Simulation summary

With DFT-PBEsol, we obtain for ZrNb3C2P2 [P3m1] (remark: without LO-TO splitting) a highest zone-center phonon frequency of 616 cm⁻¹. Calculations on Sn2GeSi5 [P3m1, No. 156] with GFN1-xTB (tight binding) yield a lowest optical phonon at the zone centre (negative if imaginary) of 28.68 cm⁻¹. With vdW-DF-cx, we obtain for orthorhombic mercury monoxide (shear strain of +3.38% between the [100] and [001] directions) (remark: doubtful: it relaxed to a cell whose proportions differ from the given one's by over 8%; without LO-TO splitting) a highest zone-center phonon frequency of 463 cm⁻¹. With DFT (r2SCAN), we obtain for ZnHfN2 [P3m1, No. 156] (uniaxial strain ∥ [0001]: +3%) a mean transverse strain of -0.502 %.